DFT results

Task: estimate the r²SCAN+U result for CoGa2F9 [C2/m].
Answer: electron DOS mass mde 34 m_0, conduction band effective density of states Nc at 300 K 5e+21 per cm³, spacing of the two lowest conduction bands in the spin channel of the CBM 0.00 eV, effective mass of holes 9.2 m_0, valence-band density-of-states effective mass 13 m_0 and VB effective density of states at 300 K 1.2e+21 per cm³

Q: What does r²SCAN give for K2SrBe2F8 [R-3m]?
A: The electron DOS mass mde is 0.57 m_0, the conduction band effective density of states Nc at 300 K is 1.1e+19 per cm³, the energy distance from the lowest conduction band to the next is 1.90 eV, the effective mass of holes is 16 m_0, the valence-band density-of-states effective mass is 18 m_0 and the VB effective density of states at 300 K is 2e+21 per cm³.

Task: estimate the r²SCAN+rVV10 result for BaYAgSe3 [Cmcm].
Answer: electron DOS mass mde 0.74 m_0, conduction band effective density of states Nc at 300 K 1.6e+19 per cm³, energy distance from the lowest conduction band to the next 0.31 eV, effective mass of holes 0.65 m_0, valence-band density-of-states effective mass 0.71 m_0 and VB effective density of states at 300 K 1.5e+19 per cm³

Task: estimate the r²SCAN result for Rb3TaBr2F6 [C2/m].
Answer: electron DOS mass mde 23 m_0, conduction band effective density of states Nc at 300 K 2.7e+21 per cm³, energy distance from the lowest conduction band to the next 0.07 eV, effective mass of holes 5.0 m_0, valence-band density-of-states effective mass 5.2 m_0 and VB effective density of states at 300 K 3e+20 per cm³

Q: What does r²SCAN+U give for Li4FeO4 [P-1]?
A: The electron DOS mass mde is 3.5 m_0, the conduction band effective density of states Nc at 300 K is 1.7e+20 per cm³, the spacing of the two lowest conduction bands in the spin channel of the CBM is 0.14 eV, the effective mass of holes is 4.2 m_0, the valence-band density-of-states effective mass is 5.6 m_0 and the VB effective density of states at 300 K is 3.3e+20 per cm³.

Q: What does r²SCAN give for Tl2SrZnF6 [C2/m]?
A: The electron DOS mass mde is 0.54 m_0, the conduction band effective density of states Nc at 300 K is 9.9e+18 per cm³, the energy distance from the lowest conduction band to the next is 1.22 eV, the effective mass of holes is 3.2 m_0, the valence-band density-of-states effective mass is 9.5 m_0 and the VB effective density of states at 300 K is 7.3e+20 per cm³.

Task: estimate the r²SCAN result for BaV8O21 [P-1].
Answer: electron DOS mass mde 2.7 m_0, conduction band effective density of states Nc at 300 K 1.1e+20 per cm³, energy distance from the lowest conduction band to the next 0.59 eV, effective mass of holes 5.8 m_0, valence-band density-of-states effective mass 6.2 m_0 and VB effective density of states at 300 K 3.9e+20 per cm³

Task: estimate the r²SCAN+rVV10 result for C7H9N [C2/c].
Answer: electron DOS mass mde 1.9 m_0, conduction band effective density of states Nc at 300 K 6.3e+19 per cm³, energy distance from the lowest conduction band to the next 0.43 eV, effective mass of holes 3.2 m_0, valence-band density-of-states effective mass 6.8 m_0 and VB effective density of states at 300 K 4.5e+20 per cm³